(101) γ-titanium monoaluminide surface [P4/mmm], 4.6 Å thick film by MEAM (force field) => surface energy 1.36 J/m²
(100) NiTiSi2 surface [Pmn2_1], 7.6 Å thick film by PBE => surface energy 1.35 J/m²